Simulation summary

## WIr₂ in C2/m, No. 12
r2SCAN results
mean distance between the iridium site and the 12 closest atoms: 2.747 Å

## Ir3Cu7 in Cm
PBEsol results
mean distance between the iridium site and the 12 closest atoms: 2.624 Å

## Ir₂Pt₂Cu₃ in C2/m, No. 12
r2SCAN results
mean distance between the iridium site and the 12 closest atoms: 2.674 Å

## Ir₆Pt in C2/m, No. 12
r2SCAN results
mean distance between the iridium site and the 12 closest atoms: 2.726 Å

## Ir₈AgAu in P2/m, No. 10
r2SCAN results
mean distance between the iridium site and the 12 closest atoms: 2.739 Å

## Ni₃Ir₂PtCu₉ in Cm, No. 8
PBEsol results
mean distance between the iridium site and the 12 closest atoms: 2.603 Å

## IrMn3Ag2 in Pm
PBEsol results
mean distance between the iridium site and the 12 closest atoms: 2.743 Å